First-principles data

r2SCAN gives Co2NiRh (space group Pmma) an interband ε2 (3 eV) of 15 and an interband ε2 (5 eV) of 4.9.